First-principles data

When Al-substituted polar orthorhombic ZrO2 with Al on 12.5% of cation sites and 3.12% of the O sites vacant to compensate it (epitaxial constraint: polar phase (001), biaxial strain 0%, orientation of lowest energy for this phase, 1 SQS, Zr28Al4O62) is calculated with LDA (remark: not checked against measurements; the best-oriented polar phase is strongly distorted), the smallest pseudocubic lattice constant is 4.984 angstrom, the pseudocubic lattice parameter b_pc, with a_pc ≤ b_pc ≤ c_pc is 4.992 angstrom and the longest pseudocubic lattice constant is 5.170 angstrom.